Calculated properties

B3LYP-D4/C-PCM with no outer waters run on aqueous [As(C₄H₂O₆)(OH)₃]²⁻ ion, octahedral, singlet, ligand bound by 2 alcohol O and 1 carboxyl O; ligand, in any protonation state: L-tartrate finished: shortest bond length from As to the ligand's alcohol O = 1.866 Å, longest bond length from As to the ligand's alcohol O = 1.873 Å, bond length from As to the ligand's carboxyl O = 2.110 Å, shortest bond length from As to hydroxide = 1.796 Å, longest bond length from As to hydroxide = 1.809 Å